According to HSE06 at r²SCAN's lattice, a Hᵢ-Hᵢ pair in zinc-blende GaP (charge 0, D2d symmetry, local vibrational mode: the 3rd highest of 3, mainly a rattling of the whole H2 molecule) has a harmonic frequency calculated in the 64-atom host supercell with one k-point of 671 cm-1.